[PBEsol] MgHgCd6S4Se4 [Pm, monoclinic]: hole effective mass (harmonic mean over directions) = 0.241 mₑ, mixing energy relative to HgCd3S2Se2 and MgCd3S2Se2 in the R3m structure = 0.412 meV atom⁻¹
[LDA] titanium aluminum carbide Ti2AlC [R-3m, rhombohedral], point defect V(Ti)[0], 28-atom cell, chemical potentials of the pure elements (remark: doubtful: it includes the strain energy of another functional's geometry): defect formation energy = 5.3 eV
[r2SCAN] intermetallic Ni5Cu4 [I4/mmm, tetragonal], point defect Cu(Ni)[0] (next to 6 Cu and 6 Ni), 27 atoms/cell: near-Fermi-level density of states (DOS, window half-width ≈ 0.4 eV) = 0.922 states/eV per atom, spin polarization near the Fermi level = -58.43 %, largest local spin magnetic moment μ_spin = 0.598 μB
[PBEsol] (100)-oriented CeTeCl surface [P4/nmm, tetragonal], d_slab = 4.4 Å: E_vac − E_VBM = 4.5 eV